DFT results

We ran HISS on defect complex of C_O and H near the interface of amorphous SiO2 on amorphous InGaZnO4 (1.7 Å into the a-InGaZnO4 from interface 1) (remark: one site in one model; includes a wider rearrangement of the stack; not checked against measurements) and found that its binding energy (positive if bound) relative to a free H atom (charge +2 before and after) is 2.08 eV and its binding energy (positive if bound) relative to a free H atom (charge +1 before and after) is 2.89 eV.
When the near-interfacial C-on-O defect (H added) in Al2O3 (amorphous) on In2O3(001) (bixbyite) (0.4 Å into the a-Al2O3 from interface 1) is calculated with HSE06 hybrid DFT (remark: one site in one model; not checked against measurements), the binding energy (positive if bound) relative to a free H atom (charge -1 before and after) is 4.32 eV.
We ran HISS on As on Si's site with added H near the interface of HfO2/SiO2 on Si0.75Ge0.25(001) strained to Si (3.1 Å into the Si0.75Ge0.25 from interface 1, the upper (001) face of Si0.75Ge0.25 against SiO2) (remark: one site in one model; the passivant doesn't stay bonded at the defect; not checked against measurements) and found that its binding energy (positive if bound) relative to a free H atom (Fermi level at the VBM of Si0.75Ge0.25) is 0.93 eV, its binding energy (positive if bound) relative to a free H atom (Fermi level at mid-gap of Si0.75Ge0.25) is 1.39 eV and its binding energy (positive if bound) relative to a free H atom (Fermi level at the CBM of Si0.75Ge0.25) is 1.97 eV.
We ran HSE06 hybrid DFT on defect complex of C_O and H near the interface of amorphous HfO2 on amorphous InGaZn4O7 (0.2 Å into the a-HfO2 from interface 1) (remark: one site in one model; includes a wider rearrangement of the stack; the passivant doesn't stay bonded at the defect; not checked against measurements) and found that its binding energy (positive if bound) relative to a free H atom (charge +4 before and after) is 1.07 eV, its binding energy (positive if bound) relative to a free H atom (charge +3 before and after) is 2.68 eV, its binding energy (positive if bound) relative to a free H atom (charge +2 before and after) is 2.00 eV, its binding energy (positive if bound) relative to a free H atom (charge +1 before and after) is 3.10 eV and its binding energy (positive if bound) relative to a free H atom (Fermi level at the CBM of amorphous InGaZn4O7) is 2.48 eV.
We ran HISS on a near-interface Ga dangling bond (three N neighbours) with an extra H, SiO2 on GaN(1-100) (z = 0.6 Å into GaN, with z = 0 at interface 1) (remark: one site in one model; a lower structure may be missing; the passivant doesn't stay bonded at the defect; the defect moves or rebonds away from this site; its depth differs with its charge; not checked against measurements) and found that its binding energy (positive if bound) relative to a free H atom (charge +1 before and after) is 1.72 eV.
When a Si dangling bond (backed by two Si and one O) with added H near the interface of Al-doped HfO2/SiO2 on Si(001) (0.5 Å into the Si from interface 4, the lower (001) face of Si against SiO2) is calculated with HISS (remark: one site in one model; a lower structure may be missing; the same calculation in HSE06 missed its lab check), the binding energy (positive if bound) relative to a free H atom (charge 0 before and after) is 3.71 eV, the binding energy (positive if bound) relative to a free H atom (Fermi level at the VBM of Si) is 3.32 eV, the binding energy (positive if bound) relative to a free H atom (Fermi level at mid-gap of Si) is 3.71 eV and the binding energy (positive if bound) relative to a free H atom (Fermi level at the CBM of Si) is 3.71 eV.
We ran HSE06 hybrid DFT on the N_2O≡Si• dangling bond with added H, near the Si2N2O/Si(001) interface (3.4 Å into the a-Si2N2O from interface 2) (remark: one site in one model; a lower structure may be missing; a form with H as a separate proton is probably lower; not checked against measurements) and found that its binding energy (positive if bound) relative to a free H atom (charge 0 before and after) is 3.69 eV and its binding energy (positive if bound) relative to a free H atom (Fermi level at the VBM of Si) is 1.91 eV.
We ran HSE06 hybrid DFT on oxygen-vacancy–hydrogen complex near the interface of an amorphous HfO2 film on amorphous SiO2 (2.7 Å into the a-HfO2 from interface 1) (remark: one site in one model; includes a wider rearrangement of the stack; a lower structure may be missing; not checked against measurements) and found that its binding energy (positive if bound) relative to a free H atom (Fermi level at mid-gap of amorphous HfO2) is 2.24 eV.
We ran HSE06 hybrid DFT on the Cu_Si–H complex near the Si(001)/SiO2 interface (d_int = 3.6 Å (in Si, from interface #1)) (remark: one site in one model; not checked against measurements) and found that its binding energy (positive if bound) relative to a free H atom (charge 0 before and after) is 2.87 eV, its binding energy (positive if bound) relative to a free H atom (charge -1 before and after) is 2.53 eV, its binding energy (positive if bound) relative to a free H atom (charge -2 before and after) is 2.56 eV, its binding energy (positive if bound) relative to a free H atom (Fermi level at the VBM of Si) is 2.87 eV, its binding energy (positive if bound) relative to a free H atom (Fermi level at mid-gap of Si) is 2.61 eV and its binding energy (positive if bound) relative to a free H atom (Fermi level at the CBM of Si) is 2.53 eV.